DFT results

According to the study of adsorption in HSE06 (starting from r2SCAN's structures), Ba3 Hf2 O7(001) surface in I4/mmm has a HSE06-calculated fluorine adsorption energy ΔE_F of 0.93 eV.